{"compound": "MgPtPdGe (magnesium platinum palladium germanide)", "space_group": "Pmmm", "method": "DFT-HSE06", "density of states N(E) averaged over approximately E_F ± 0.2 eV [states/eV per atom]": 0.335, "⟨v_F⟩ [10⁵ m/s]": 8.486}
{"compound": "VNiPt2", "space_group": "P4/mmm", "method": "optB88-vdW", "density of states N(E) averaged over approximately E_F ± 0.2 eV [states/eV per atom]": 1.039, "⟨v_F⟩ [10⁵ m/s]": 2.328, "spin polarisation in the vicinity of the Fermi level [%]": 82.92, "max. atomic spin moment m_s [μB]": 1.243}
{"compound": "CuAgSi2N2O2", "space_group": "Pm", "method": "MACE-MPA-0 (machine-learned potential)", "B_0 [GPa]": 128}
{"compound": "TiPt2SSe5", "space_group": "P3m1", "method": "vdW-DF3-opt1", "atomic volume [Å^3/atom]": 20.5}
{"compound": "CrCdAlF6", "space_group": "P312", "method": "r²SCAN+rVV10", "remark": "doubtful: it relaxed to a cell whose proportions differ from the given one's by over 8%", "m_e* [m_0]": 1.49}
{"compound": "Sr2CaO3 (strontium calcium oxide)", "space_group": "P-3m1", "method": "DFT (LDA)", "atomic volume [Å^3/atom]": 15.2}
{"compound": "Fe6Co3SiGe2", "space_group": "C2/m", "method": "HSE12s", "density of states N(E) averaged over approximately E_F ± 0.4 eV [states/eV per atom]": 0.292, "spin polarisation in the vicinity of the Fermi level [%]": -15.59, "max. atomic spin moment m_s [μB]": 3.465}
{"compound": "Cd5ZnSSe5", "space_group": "R3", "method": "PBEsol+D3", "calculated VBM–CBM gap [eV]": 0.82}
{"compound": "ordered MnAl0.75Ga0.25Ge", "space_group": "I4mm", "method": "DFT-r2SCAN", "calculated density [g/cm^3]": 6.138, "⟨d_NN⟩ [angstrom]": 2.517, "lattice constant a [angstrom]": 5.480, "lattice constant c [angstrom]": 11.91, "mean distance between the manganese site and the 12 closest atoms [angstrom]": 2.645}
{"compound": "BaTeI", "space_group": "Immm", "method": "PBEsol+D3", "remark": "doubtful", "reciprocal of the direction-averaged inverse hole effective mass [m_0]": 1.300}
{"compound": "SrZnC2O6", "space_group": "R-3", "system": "(10-10) in-plane biaxial strain of +1.5%", "method": "BLYP", "atomic volume [Å^3/atom]": 12.7}
{"compound": "YRuP (yttrium ruthenium phosphide)", "space_group": "P-62m", "method": "DFT-PBEsol", "second-order elastic constant C33 [GPa]": 284.5, "second-order elastic constant C44 [GPa]": 103.9, "ν_H": 0.267, "longitudinal sound speed in the polycrystalline material [km/s]": 6.189, "transverse sound velocity v_t of the polycrystalline aggregate [km/s]": 3.488, "Debye temperature from elastic wave velocities [K]": 453.9}